| Formula | Space group | Theory | Heat of formation [eV atom⁻¹] |
|---|---|---|---|
| NbSi5CGe5 | P3m1 | DFT (PBEsol) | 0.38 |
| hexagonal InNi2Y | P63/mmc, #194 | MACE-MPA-0 (machine-learned potential) | -0.39 |